DFT results

compound & system & functional & remark & vacuum level offset between the modified and unmodified surfaces (modified minus unmodified), referenced to the bulk-like region of the slab [eV] \\
\hline
Br/Si(100), coverage 8.5 Br nm⁻², adsorbed on the clean p(2×2) buckled-dimer reconstruction & 1.18 nm² cell & HSE06//r2SCAN+rVV10 & a rebuilt layer, which a real surface needn't reach; r2SCAN+rVV10 missed its lab check on level shifts & 0.52 \\
rearranged configuration of F-bearing a-HfO$_{2}$ after F-for-O substitution (0.8 O nm⁻², 2 F per O) & 1.20 nm² cell & r2SCAN+rVV10 & one patch of a glass that a learned potential made & -0.26 \\
single-layer MoS$_{2}$ after substitution of 8.6 S/nm² by Cl & 1.40 nm² cell & r2SCAN+rVV10 & a rebuilt layer, which a real surface needn't reach & -0.89 \\
(10$\bar{1}$0)-oriented wurtzite ZnO with H adsorbed on its bare surface to an areal density of 17.9 nm⁻² & 1.34 nm² cell & r2SCAN+rVV10 & a rebuilt layer, which a real surface needn't reach & -0.03 \\
initially bare Ge(100), with buckled dimers (p(2×2)), after adsorbing 18.8 O per nm² & 1.28 nm² cell & rev-vdW-DF2//r2SCAN+rVV10 & a rebuilt layer, which a real surface needn't reach; r2SCAN+rVV10 missed its lab check on level shifts & 1.07 \\
AlN(10-10), with one NH2 on each top Al and one H on each top N, after adsorbing 8.6 HCl per nm² & 0.93 nm² cell & HSE06//r2SCAN+rVV10 & - & 1.91 \\
HF/α-Al$_{2}$O$_{3}$(0001) adsorption system (7.3 molecules nm⁻², initially clean surface) & 1.37 nm² cell & r2SCAN+rVV10 & a rebuilt layer, which a real surface needn't reach & 1.48 \\
a rearranged form of amorphous SiO2 with free OH, after adsorbing 0.7 HCl per nm² & 1.45 nm² cell & HSE06//r2SCAN+rVV10 & a rebuilt layer, which a real surface needn't reach; one patch of a glass that a learned potential made & 0.24 \\
(010) surface of β-Ga$_{2}$O$_{3}$, hydroxylated with 5.8 terminal and 5.8 bridging OH groups per nm², following adsorption of 2.9 HCl per nm² & 1.37 nm² cell & rev-vdW-DF2//r2SCAN+rVV10 & - & 0.40 \\
initially bare (110)-oriented rutile TiO$_{2}$ after a surface uptake of 0.9 × 10¹⁴ HBr/cm² & 1.15 nm² cell & RPBE//r2SCAN+rVV10 & sensitive to the slab's thickness & 0.16 \\
OH-covered am-InGaZnO$_{4}$ in a rearranged geometry, with 3.4 × 10¹⁴ OH/cm² replaced by F & 1.16 nm² cell & HSE06//r2SCAN+rVV10 & one patch of a glass that a learned potential made & 0.96 \\
reconstructed hydroxylated (0001) surface of hexagonal La$_{2}$O$_{3}$ with 7.5 of its OH groups per nm² replaced by bromine & 1.20 nm² cell & HSE06//r2SCAN+rVV10 & a rebuilt layer, which a real surface needn't reach & 1.58 \\